Calculated properties

1. monoclinic hafnium oxide in P2₁/c, no. 14, complex formed by a La substitutional on Hf and a vacancy on the O sublattice, charge +2, spin 1/2, on the O site with 3 Hf at a mean 2.08 Å, about C1 symmetry, nucleus: La with 8 O at 2.22 to 3.26 Å, part of the defect, 3.26 Å from the atom with the most spin: PBEsol on HSE06 geometries Voronoi atomic spin population ρ -0.003 electrons
2. non-crystalline In–Ga–Zn oxide with [In]:[Ga]:[Zn] = 4:2:3, O atom (bonded to 2 In and 2 Zn; to 3 In without the defect; 2.44 Å from the defect) at an O vacancy holding two H (charge 0; as two H on metals; the missing O was bonded to 4 In; nearest metals In at 2.1 Å, In at 2.2 Å, In at 2.6 Å, In at 2.6 Å and In at 3.3 Å): r2SCAN (remark: such values missed their lab check; a learned potential made the glass) ¹⁷O quadrupolar coupling constant C_Q 2.06 MHz, electric field gradient asymmetry parameter 0.67
3. monoclinic InGaZnO₄ (IGZO) in P2/m, no. 10, complex formed by a Sn substitutional on In and a vacancy on the In sublattice, Ga and Zn ordered in rows, charge -1, spin 1/2, on the In site with 6 O at a mean 2.19 Å and the In site with 6 O at a mean 2.19 Å, about C1 symmetry, nucleus: Zn with 5 O at 1.97 to 2.20 Å, 2.02 Å from the atom with the most spin: HSE06 (remark: the isotropic part lacks core polarization) isotropic hyperfine coupling constant of ⁶⁷Zn -17.5 MHz, ⁶⁷Zn dipolar hyperfine coupling T (A∥ = a_iso + 2T) 1.92 MHz
4. AlN (aluminum nitride) in P6₃mc, no. 186, ordered alloy with gallium at a site fraction x = 1/2 on the aluminum sublattice, wurtzite structure, neutral AlGaN2 cell of symmetry P3m1, Ga fills whole (0001) planes, in tension along [0001], other stresses relaxed: r2SCAN d(Ga–N) of the most stretched bond at tensile strain ε = 0% 1.965 Å, d(Ga–N) of the most stretched bond at tensile strain ε = 1% 1.975 Å, d(Ga–N) of the most stretched bond at tensile strain ε = 2.5% 1.993 Å, d(Ga–N) of the most stretched bond at tensile strain ε = 5% 2.027 Å, d(Ga–N) of the most stretched bond at tensile strain ε = 7.5% 2.072 Å, d(Ga–N) of the most stretched bond at tensile strain ε = 10% 2.127 Å
5. otherwise H-terminated Si(110), band of the Ge-Si stretch of SiH2 bonded to Cl and Ge (mixed with the motion of the slab's own bonds; one mode per cell) at the reacting site before the step SiH2Cl* → SiH* + HCl(g) (at two bonded surface atoms (Ge-SiH2Cl and Ge-H)), 1.3 nm² cell: r2SCAN+rVV10 mean length of the bonds involved in the stretch 2.390 Å, k∥ (Cartesian, interatomic, along the bond) 8.1 eV/Å²
6. gaseous WCp2H2, name: bis(cyclopentadienyl)dihydridotungsten: binary-encounter-Bethe (BEB) theory on Hartree-Fock orbitals with an ωB97M-V threshold (remark: not checked against measurements; Hartree-Fock's electronic state may differ from DFT's) total electron ionization cross section at 50 eV 27.4 Å², total electron ionization cross section at 70 eV 28.6 Å², total electron ionization cross section at 100 eV 27.6 Å², total electron ionization cross section at 200 eV 21.6 Å², total electron ionization cross section at 500 eV 12.6 Å², total electron ionization cross section at 1000 eV 7.59 Å²
7. non-crystalline In–Ga–Zn oxide with [In]:[Ga]:[Zn] = 1:3:6, 13 O atoms (those within 4 Å of the defect) at an O vacancy holding one H (charge -1; as H on metal; the missing O was bonded to 1 In, 2 Ga and 1 Zn; nearest metals Ga at 1.7 Å, Ga at 1.7 Å, Zn at 1.9 Å, In at 2.6 Å and Ga at 3.2 Å): r2SCAN (remark: not checked against measurements; a learned potential made the glass; metals trap two of the electrons, and in HSE06 such forms are almost never as stable as charge +1; without the cell's charged background, about 0.2 eV higher per unit of positive charge) mean initial-state chemical shift in O 1s binding energy with respect to the same sites in the defect-free host -0.16 eV
8. isolated slab with 4 metal-atom layers built from bulk ferroelectric Pca21 ZrO₂ in the (001) orientation, polar axis c, with 1 × (OH⁻ added on the positive face and H⁺ added on the negative face) per 27 Å² cell: r2SCAN+rVV10 (remark: not checked against measurements; sensitive to the arrangement of H) vacuum level difference between the polar faces (positive minus negative) -0.07 eV
9. bare W(110) surface, reaction Hf(NMe2)4 → Hf(NMe2)3* + NMe2* (Hf(NMe2)4 = tetrakis(dimethylamido)hafnium) at a full inhibitor layer of (diethylamino)trimethylsilane (bound by SiMe3(NEt2) → SiC7H18N* + ½ H2; 2.0 per nm²), 1.48 nm² cell: optB88-vdW//r2SCAN+rVV10 (remark: not checked against measurements; other bonds change too; the inhibitors move aside, over an unknown barrier) reaction energy with the products still adsorbed, referenced to the separated reactants 0.86 eV
10. *CH₃C(CH₃)OH → *CH₃C(CH₂)OH + *H over Mo(110): rev-vdW-DF2 (remark: not checked against measurements) surface reaction energy ΔE, each adsorbate in its own cell -0.86 eV
11. gas-phase reaction SiCl3OCH(CH2N(CH3)2)(CH3) → CH3N(CH3)CH2CHCH2 + SiCl3OH: CCSD(T)//PBE0-D3(BJ) (remark: the same calculation in ωB97M-V missed its lab check on main-group barriers) ΔH‡_298 (single step) 238.1 kJ mol⁻¹
12. methylated amorphous SiO₂ with 2.8 Si-CH₃/nm² and 1.4 OH/nm² (model of SiOCH), tetrakis(dimethylamido)hafnium adsorbed on a full inhibitor layer of bis(dimethylamino)dimethylsilane (bound by SiMe2(NMe2)2 + H* → SiC4H12N* + C2H7N; 0.7 per nm²), 1.45 nm² cell, gas at 10 Pa: transition-state theory on r2SCAN+rVV10 (remark: not checked against measurements; one patch of a glass that a learned potential made; the slab may have a lower form; with estimated vibrations) log10(equilibrium coverage) of the molecularly adsorbed species at 250 °C, as a fraction of sites and with reactions neglected -8.2
13. substitutional Pt at the Al site 4.3 Å below the Al/Rh-terminated RhAl(110) surface: rev-vdW-DF2 (remark: this method missed its lab check on pure metals) E_f(Pt_Al) with respect to solid Pt and Al 2.73 eV
14. fluorite calcium fluoride, Ni substitutional on Ca: HSE06 (remark: this charge state isn't settled) Ni–F nearest-neighbour bond length for charge 0 2.11 Å, Ni dopant offset from the lattice site at q = 0 0.00 Å, Ni–F nearest-neighbour bond length for charge -1 2.02 Å, Ni dopant offset from the lattice site at q = -1 1.09 Å, Ni–F nearest-neighbour bond length for charge -3 2.15 Å, Ni dopant offset from the lattice site at q = -3 1.13 Å
15. polar orthorhombic (Pca21) ZrO2 with Y on 6.25% of the cation sites and compensating vacancies on 1.56% of the O sites, (001) film at -2% biaxial strain, one quasi-random Zr30Y2O63 cell, single domain, axis 1 the long one and 3 along the polarization as counted from fluorite: PBEsol (remark: not checked against measurements) elastic tensor component C11 404 GPa, elastic tensor component C22 370 GPa, elastic tensor component C33 390 GPa, elastic tensor component C23 143 GPa, elastic tensor component C13 137 GPa, elastic tensor component C12 191 GPa
16. cubic InP (indium phosphide) in F-43m, no. 216, carbon on a phosphorus site at an antiphase domain boundary lying on (110), after sliding sideways from the ideal structure, charge -1: r2SCAN Bader charge on C at the site closest to the fault plane -1.44 e, nearest-neighbor distance of C on the site nearest the fault plane 1.857 Å, Q_Bader(C), far from the fault -1.38 e, distance between C and its closest neighboring atom, far from the fault 2.22 Å